Formula, System, Method, Remark, Result
low-cristobalite SiO₂ (101) facet terminated by single silanols at 4.9/nm², "C atom (in C8H11O2Si; bonded to H and 2 C; one of 5 alike) of the adsorbed product of the step O-H* + SiPh(OMe)3 → O-SiPh(OMe)2* + MeOH, surface coverage 0.61 nm⁻²", r²SCAN ΔSCF on r²SCAN+rVV10 geometries, not checked against measurements; the product may have lower forms, "core-level C 1s binding-energy shift (relative to C bonded to H and 2 C in gaseous SiPh(OMe)3, a mean over 2 such atoms) 0.30 eV; initial-state part of the C 1s shift (relative to C bonded to H and 2 C in gaseous SiPh(OMe)3, a mean over 2 such atoms) 0.70 eV; final-state (screening) part of the C 1s shift (relative to C bonded to H and 2 C in gaseous SiPh(OMe)3, a mean over 2 such atoms) -0.40 eV"
SiO2 on the polar faces of 4H-SiC, C atom (bonded to 4 Si at 1.86 to 1.93 Å; 2.1 Å from the defect's centre; 6.3 Å into the 4H-SiC from the interface at the Si face (0001) of 4H-SiC) at a Si vacancy (charge -2; 5.8 Å into the 4H-SiC from the interface at the Si face (0001) of 4H-SiC) in a stack, PBEsol ΔSCF on HSE06 geometries, atoms' shifts narrowly missed their lab check; one small model of the interface, "C 1s core-level shift (CLS) referenced to the same atom in the defect-free cell -1.18 eV; C 1s ΔBE, initial-state part (with defect minus without, same atom) -1.11 eV; screening part of the defect-induced C 1s core-level shift (same atom, with vs. without the defect) -0.07 eV"